Calculated properties

ScPd9Zn2 [P4/mmm] | r2SCAN | imaginary part of the interband dielectric function at 0.5 eV 104 | imaginary part of the interband dielectric function at 0.75 eV 46 | imaginary part of the interband dielectric function at 1 eV 26 | imaginary part of the interband dielectric function at 1.25 eV 20 | imaginary part of the interband dielectric function at 1.5 eV 18 | imaginary part of the interband dielectric function at 2 eV 22
BaSrPBr [R3m] | r2SCAN+rVV10 | ΔE(VB1–VB2) 0.00 eV
CuZn15 [P-6m2] | r2SCAN | bulk resistivity times mean free path along the axis where the product is largest 14.1 ×10⁻¹⁶ Ω m²
Nd3Bi7 [Immm] | r2SCAN+rVV10 | volume per atom 31.8 Å^3/atom
Zr2VAl3 [R-3m] | r2SCAN | E_f -0.53 eV/atom
CaLaCoO4 [I4mm] | HSE06 | calculated E_gap 2.76 eV
orthorhombic aluminum tungstate | r2SCAN | incompressibility 55 GPa
YSc3O6 [P2_1/m] | r2SCAN | single-crystal elastic constant C44 91.5 GPa | single-crystal elastic constant C55 96.7 GPa | single-crystal elastic constant C66 57.9 GPa | single-crystal elastic constant C15 14.5 GPa | single-crystal elastic constant C25 -9.0 GPa | single-crystal elastic constant C35 -16.4 GPa
Zr3IrCu2 [Cmmm] | r2SCAN | Fermi-level density of states 0.83 per eV per atom
LaIr2SnAs [P4/nmm] | r2SCAN | single-crystal elastic constant C11 233 GPa | single-crystal elastic constant C12 94.2 GPa | single-crystal elastic constant C13 110 GPa | single-crystal elastic constant C33 223 GPa | single-crystal elastic constant C44 49.0 GPa | single-crystal elastic constant C66 53.3 GPa
Lu3Al5O12 [Ia-3d] | r2SCAN | 5d-projected electron count per Lu site in the occupied bands 1.2 | mean energy of the filled lutetium 5d states measured from the valence band edge -2.72 eV | 4f-projected electron count per Lu site in the occupied bands 14 | mean energy of the filled lutetium 4f states measured from the valence band edge -1.54 eV | 3p-projected electron count per Al site in the occupied bands 0.7 | mean energy of the filled aluminum 3p states measured from the valence band edge -3.42 eV
alpha-cristobalite aluminum phosphate | r2SCAN | 3p-projected electron count per Al site in the occupied bands 0.7 | mean energy of the filled aluminum 3p states measured from the valence band edge -4.40 eV | 3p-projected electron count per P site in the occupied bands 1.1 | mean energy of the filled phosphorus 3p states measured from the valence band edge -5.22 eV | 2p-projected electron count per O site in the occupied bands 5.1 | mean energy of the filled oxygen 2p states measured from the valence band edge -2.72 eV